Simulation summary

GeInBiSe in P3m1; r2SCAN+D3(BJ) (remark: doubtful); electron effective mass m*: 0.34 m0